Simulation summary

m-ZrO2, O_i–Nb_Zr complex, charge -1, atom: Nb with 8 O at 1.94 to 2.48 Å, part of the defect by r2SCAN ΔSCF (remark: such values missed their lab check, which had only other elements) -> Nb 3d XPS chemical shift vs. Nb on the Zr site (q = +1) -0.70 eV, initial-state component of the Nb 3d XPS chemical shift, referenced to niobium substituting for zirconium in the +1 charge state -0.62 eV, final-state contribution to the Nb 3d core-level shift relative to Nb on the Zr site in charge state +1 -0.08 eV